Calculated properties

Within r²SCAN+rVV10, ZrCoNiZn (F-43m) is found to have a cell volume per atom of 13.5 A^3/atom.
2H-VS2 (P63/mmc, hexagonal) was studied in DFT (LDA), where its magnetic moment equals 0.00 Bohr magnetons per atom.
Within SCAN+rVV10, TiPt5 (P2/m) is found to have an average DOS within approximately ±0.4 eV of the Fermi level of 0.773 states/eV per atom.
Within DFT-r2SCAN, Rb3KH4 (Pm-3m, cubic) is found to have a unit-cell parameter a of 5.929 angstrom.
Ca2PbSnO6 (P21/c) was studied in DFT-HSE06, where its calculated direct gap Eg,dir equals 2.804 eV.
Cd substituting for Zn (site 2 of 3) in Hg5Zn3Te8 (P1) (1 in 6) was studied in DFT (LDA) (remark: doubtful: it includes the strain energy of another functional's geometry), where its substitution energy E_sub equals 0.02 eV.
Within DFT-r2SCAN, the (100) surface of LaPtBN (P4/nmm) (5.7 Å film) is found to have a workfunction of 2.92 eV.
The (100) surface of Mg8In3 (C2/m) (14.4 Å film) was studied in DFT (LDA), where its average DOS within approximately ±0.2 eV of the Fermi level equals 0.425 states/eV per atom.